Calculated properties

rhombohedral Eu2PCl (R-3m, #166); DFT (r2SCAN); mean atomic volume 27.2 A^3/atom
monoclinic Ba2AsP5 (Cm, #8); DFT (r2SCAN); mean atomic volume 25.2 A^3/atom
orthorhombic K2IrAs2 (Amm2, #38); DFT (PBE); mean atomic volume 28.1 A^3/atom
Ba4CoTi3O11 (I4mm); DFT (r2SCAN); mean atomic volume 13.7 A^3/atom